Computed values

Task: estimate the r2SCAN result for Ca2Ni3RuGe4 [P-4m2].
Answer: volume 16 Å³ per atom